* hexagonal Mo2Tc2C3 in P-6m2: DFT (r2SCAN) atomic volume 10.8 Å3/atom
* orthorhombic Sc7O6N2 in Cmcm: DFT (r2SCAN) shear modulus of elasticity 105 GPa, Young modulus 266 GPa
* tetragonal Ru2AlSi2 in P4/mmm: DFT (r2SCAN) net magnetization 0.00 μB per atom
* (112)-oriented ZrAl3-type Pd3Tl surface: DFT (r2SCAN) surface energy σ 1.30 J/m2
* orthorhombic GdScS3 in Pnma: a learned potential, on slabs that it relaxed and DFT didn't average surface energy of the equilibrium crystal shape from slabs relaxed with a machine-learned potential rather than DFT 0.80 J/m2, percentage area of the dominant form in the equilibrium habit, from slabs optimised with a machine-learned interatomic potential and not DFT 32 %, flatness of the Wulff construction from slabs optimized with a machine-learned interatomic potential and not with DFT 1.72, Wulff shape elongation (MLIP-relaxed slabs, no DFT relaxation) 1.07, equilibrium morphology sphericity (slabs optimised by ML potential, not by DFT) 0.87
* Ba4Nb3F20 in Cc: DFT (r2SCAN) formation energy from the elements -3.72 eV/atom
* monoclinic LiBeB5As in P21/c: r²SCAN+rVV10 formation energy from the elements -0.17 eV/atom
* Mg3WO6 in R3: DFT (r2SCAN) shear modulus of elasticity 85 GPa, Young modulus 216 GPa
* orthorhombic Ni31MnO32 in Pmmm: r²SCAN+U density 6.73 g/cm3, energy above the convex hull of competing phases 2 meV atom⁻¹
* tetragonal MgZn3Se4 in I-42m: DFT (r2SCAN) shear modulus of elasticity 26 GPa, Young modulus 68 GPa
* orthorhombic ScPt5 in Cmmm, V_Sc^{×} defect, Sc-rich conditions: DFT (r2SCAN) formation energy E_f 5.15 eV
* (001)-oriented monoclinic Ba6Ga2TeO12 surface in C2/m: r²SCAN+rVV10 semilocal ionization energy 3.47 eV, CBM depth below vacuum (semi-local functional) 0.39 eV
* cubic Eu3Al2Si3O12 in Ia-3d: DFT (r2SCAN) formation energy from the elements -3.18 eV/atom
* tetragonal SrAgTe2 in P4/nmm: DFT (r2SCAN) shear modulus of elasticity 12 GPa, Young modulus 33 GPa
* monoclinic SnSi9 in P2/c: the study of doping limits (r²SCAN+rVV10, against HSE06's band edges) n-type doping limit below the CBM -0.94 eV, p-type pinning energy relative to the VBM -1.33 eV
* orthorhombic Zr3Al6Ge in Cmmm: DFT (r2SCAN) average formation energy E_f for a vacancy set 1.81 eV
* tetragonal HfTaSi in I4/mmm: r²SCAN, harmonic r2SCAN wavenumber of the lowest Γ-point optical phonon (negative when imaginary) 104 cm^-1, r2SCAN wavenumber of the highest optical mode at Γ excluding the non-analytical term 363 cm^-1, lowest r2SCAN phonon frequency at zone-boundary points q = G/2 (negative if imaginary) 16 cm^-1, largest imaginary phonon frequency (r2SCAN, given as negative, 0 if none) 0 cm^-1, upper limit of the r2SCAN phonon spectrum 370 cm^-1, mean phonon wavenumber at the r²SCAN level 202 cm^-1
* rhombohedral Ba4La2Ti3Nb2O18 in R-3m: hybrid DFT (HSE06) formation energy from the elements -3.21 eV/atom
* monoclinic LiCaB9 in C2/m: DD-r²SCANH bandgap difference (lowest direct − fundamental, DD-r2SCANH) 0.00 eV
* hexagonal MoBeB in P63/mmc: DFT (LDA) atomic volume 9.0 Å3/atom
* KSr2Mg2S2F5 in I4/mmm: r²SCAN+rVV10 density 3.62 g/cm3, energy above the convex hull of competing phases 48 meV atom⁻¹, E_coh per atom 4.85 eV/atom
* orthorhombic NaPb14GdS16 in Fmm2: r²SCAN+rVV10 (remark: the magnetic order is undecided) net magnetization 0.22 μB per atom
* Li3SbAs2O9 in P-3, (11-20) surface: r²SCAN+rVV10 semilocal ionization energy 8.29 eV, CBM depth below vacuum (semi-local functional) 4.31 eV
* orthorhombic Na2PaI6 in Pnnm: r²SCAN+rVV10 density 4.74 g/cm3, energy above the convex hull of competing phases 11 meV atom⁻¹, E_coh per atom 3.26 eV/atom
* monoclinic Lu2Sc4WN8 in Cm: DFT (r2SCAN) atomic volume 12.4 Å3/atom
* trigonal KFeSi3O8 in P3: r²SCAN+U maximum on-site magnetic moment 3.78 μ_B, saturation magnetisation μ_0M_s 0.00 T, energy change from FM to the most stable non-FM ordering -3 meV per magnetic atom
* CsAlMo2O8 in P-3m1, (0001) surface: band alignment in G0W0 (on r²SCAN's bands) E_vac − E_VBM (G0W0, lowest-energy surface) 7.55 eV, electron affinity χ of the lowest-energy surface from G_0W_0 0.72 eV
* triclinic Nd7B8C8TeSeS3 in P1: r²SCAN+rVV10 density 6.01 g/cm3, energy above the convex hull of competing phases 8 meV atom⁻¹, density of states at the Fermi energy 0.15 per eV per atom
* monoclinic AlV2Se4 in P21/m, double counting: fixed, kelvin: 600: r²SCAN+DMFT at 600 K with a fixed double counting magnetic-ion share of the DMFT DOS at the gap edge where that share is smaller (0 if gapless or if a wide band sets the gap) 0.00 %
* monoclinic RbTaNb2O8 in C2/c: r²SCAN+rVV10 net magnetization 0.00 μB per atom
* trigonal MgRe2N4 in P-3m1: DFT (r2SCAN) net magnetization 0.00 μB per atom
* (102)-oriented monoclinic HgGeSe surface in P21/m: r²SCAN+rVV10 surface energy σ 0.38 J/m2